Computed values

Compound  Space group  Case  Theory  Remark  Result
pseudomorphic Au on W(110)  -  -  DFT (PBEsol)  the same calculation in r2SCAN+rVV10 missed its lab check on wetting  energy change per atom on transferring metal from its unstrained bulk to monolayer 1 (negative when it wets) -0.64 eV; ΔE_f (ML 2) per atom vs. unstrained bulk metal -0.07 eV; ΔE_f (ML 3) per atom vs. unstrained bulk metal 0.03 eV; γ(1 ML/substrate) − γ(bare substrate), with μ_metal = E_bulk -1.45 J/m²; per-atom atomization energy of the first adsorbed monolayer, to free atoms and the bare substrate 4.37 eV; energy per film atom to move the first monolayer from on top of the substrate to just below its top layer 1.63 eV
wurtzite ZnO  P63mc  silicon–vacancy complex (Si_Zn–V_Zn), charge +1, spin 1/2, about C1 symmetry, nucleus: O with 4 Zn at 1.97 to 1.98 Å, 3.01 Å from the atom with the most spin  PBEsol on HSE06 geometries  -  ¹⁷O Fermi contact term -0.72 MHz; ¹⁷O dipolar hyperfine coupling T (A∥ = a_iso + 2T) -6.14 MHz; ¹⁷O NQCC -0.61 MHz; atomic spin population (Voronoi partitioning) 0.036 electrons